DFT results

hydroxylated monoclinic HfO2(-111), with 2.3 terminal OH and 2.3 bridging OH per nm², C atom (bonded to O and Co; C-O 1.16 Å, C-Co 1.73 Å) of intact adsorbed Co(CO)3(NO), coverage 0.76 per nm² by HSE06 ΔSCF on r²SCAN+rVV10 geometries (remark: not checked against measurements; a bond of the surface opens; less sure, as electrons probably drifted into a level that the hole pulls down) → XPS chemical shift of C 1s vs. C bonded to O and Co in the free Co(CO)3(NO) molecule -1.70 eV
a-SiO2 (4.1 OH/nm²), C atom (in C6H14NSi; bonded to 3 H and Si; one of 2 alike) of the adsorbed product of the step O-H* + SiMe3(NC4H8) → O-SiMe2(NC4H8)* + CH4, surface coverage 0.69 nm⁻² by r²SCAN ΔSCF on r²SCAN+rVV10 geometries (remark: not checked against measurements; one small patch, and a learned potential made the glass; the surface is metastable, as it has a lower form; the product may have lower forms) → core-level C 1s binding-energy shift (relative to C bonded to 3 H and Si in gaseous SiMe3(NC4H8)) 0.33 eV
hydroxylated w-ZnO(0001) with a bridging OH coverage of 5.6 nm⁻², C atom (in C2H5; bonded to 3 H and C) of reacted AlEt3 (split into C4H10Al (on O) and C2H5 (on Zn)), surface coverage 0.92 nm⁻² by HSE06 ΔSCF on r²SCAN+rVV10 geometries (remark: not checked against measurements; the slab has an unscreened polarization field; other products may be lower) → C 1s binding energy shift relative to C bonded to 3 H and C in gas-phase AlEt3 -2.77 eV
hydroxylated m-ZrO2(-111) slab with 4.5 bridge-bonded OH per nm² of surface, C atom (bonded to 3 H and C) of intact adsorbed SiMe3(OEt), surface coverage 0.75 nm⁻² by HSE06 ΔSCF on r²SCAN+rVV10 geometries (remark: not checked against measurements; a bond of the surface opens) → core-level C 1s binding-energy shift (relative to C bonded to 3 H and C in gaseous SiMe3(OEt)) -0.22 eV
(2×2)-O_hcp/Ru(0001) at θ_O = 0.25, C atom (in C2H6N; bonded to 3 H and N; C-N 1.46 Å) of the adsorbed product of the step Ti(NMe2)4 → Ti(NMe2)3* + NMe2*, surface coverage 0.99 nm⁻² by r²SCAN ΔSCF on r²SCAN+rVV10 geometries (remark: not checked against measurements; the product may have lower forms) → core-level C 1s binding-energy shift (relative to C bonded to 3 H and N in gaseous Ti(NMe2)4, a mean over 8 such atoms, after adding the adsorbate-free surface's work function) -0.10 eV, initial-state part of the C 1s shift (relative to C bonded to 3 H and N in gaseous Ti(NMe2)4, a mean over 8 such atoms, after adding the adsorbate-free surface's work function) 2.39 eV, final-state (screening) part of the C 1s shift (relative to C bonded to 3 H and N in gaseous Ti(NMe2)4, a mean over 8 such atoms, after adding the adsorbate-free surface's work function) -2.49 eV
4H-silicon carbide, S(C)–Ga(Si) complex, 4H polytype, charge +1, on the Si site with 4 C at 1.89 to 1.90 Å and the C site with 4 Si at 1.89 Å, atom: C with 3 Si at 1.85 to 1.86 Å and 1 Ga at 1.95 Å, 1.9 Å from the defect by HSE06 ΔSCF on r²SCAN geometries (remark: such values missed their lab check) → C 1s XPS chemical shift vs. the equivalent site in the defect-free crystal -0.06 eV, C 1s binding energy minus its site-averaged value in the defect-free lattice -0.03 eV
a-Si3N4 with 4.3 NH2/nm² and 4.3 NH/nm², C atom (in a molecule with no bond to the surface; bonded to 3 H and Si; one of 2 alike) of intact adsorbed SiMe2(NMe2)2, surface coverage 0.86 nm⁻² by HSE06 ΔSCF on r²SCAN+rVV10 geometries (remark: not checked against measurements; one small patch, and a learned potential made the glass; the surface is metastable, as it has a lower form) → C 1s binding energy shift relative to C bonded to 3 H and one Si in gas-phase SiMe2(NMe2)2 -0.56 eV
adsorbate-free Mo(110), C atom (bonded to 3 H and Pt, and to Mo of the surface; one of 2 alike) of intact adsorbed Pt(MeCp)Me3, surface coverage 0.89 nm⁻² by PBEsol ΔSCF on r²SCAN+rVV10 geometries (remark: not checked against measurements; partly dissociated, with a bond stretched by over 18%) → C 1s XPS chemical shift vs. C bonded to 3 H and Pt in gas-phase (MeCp)PtMe3 (adsorbate-free surface work function added) -0.57 eV
hydroxylated α-Al2O3(0001), with 15.3 bridging OH per nm², C atom (in a molecule with no bond to the surface; bonded to H and 2 N; C-N 1.33 to 1.35 Å) of intact adsorbed 1,2,4-triazole, coverage 0.73 per nm² by PBEsol ΔSCF on r²SCAN+rVV10 geometries (remark: not checked against measurements) → core-level C 1s binding-energy shift (relative to C bonded to H and 2 N in gaseous triazole, 1.32 and 1.36 Å from its heavy neighbours) -1.31 eV
TiSi2(001) (Strukturbericht C54, clean surface), C atom (bonded to H and 2 C; one of 5 alike) of intact adsorbed aniline, surface coverage 0.64 nm⁻² by PBEsol ΔSCF on r²SCAN+rVV10 geometries (remark: not checked against measurements; the thin slab distorts; the surface is metastable, as it has a lower form; a bond of the surface opens) → core-level C 1s binding-energy shift (relative to C bonded to H and 2 C in gaseous aniline, a mean over 5 such atoms, after adding the adsorbate-free surface's work function) -1.40 eV
adsorbate-free W(110), C atom (in C5H7CuO2; bonded to O and 2 C, and to W of the surface) of the adsorbed product of the step Cu(acac)2 → Cu(acac)* + acac*, surface coverage 0.88 nm⁻² by RPBE ΔSCF on r²SCAN+rVV10 geometries (remark: not checked against measurements; the product may have lower forms) → C 1s BE shift from C with 4 bonded H neighbors in CH4 vapor (WF of the adsorbate-free surface added) -1.22 eV
bare TiO2 rutile (110) surface, C atom (in C5HF6O2; bonded to H and 2 C) of reacted hexafluoroacetylacetone (enol) (split into C5HF6O2 (on Ti) and H (on O)), surface coverage 0.87 nm⁻² by HSE06 ΔSCF on r²SCAN+rVV10 geometries (remark: not checked against measurements; other products may be lower) → C 1s binding energy shift vs. C bound to H and 2 C in gaseous hexafluoroacetylacetone -1.31 eV
surface-fluorinated bixbyite In2O3(111) (3.4 F_br/nm²), C atom (in C5HF6O2; bonded to 3 F and C; one of 2 alike) of reacted hexafluoroacetylacetone (enol) (split into C5HF6O2 (on In) and H (on O)), surface coverage 0.56 nm⁻² by r²SCAN ΔSCF on r²SCAN+rVV10 geometries (remark: not checked against measurements; other products may be lower) → core-level shift of C 1s with respect to the C bonded to 3 F and C in gaseous hexafluoroacetylacetone, averaged over 2 such atoms -1.06 eV, initial-state part of the C 1s shift (relative to C bonded to 3 F and C in gaseous Hhfac, a mean over 2 such atoms) -0.01 eV, final-state (screening) part of the C 1s shift (relative to C bonded to 3 F and C in gaseous Hhfac, a mean over 2 such atoms) -1.05 eV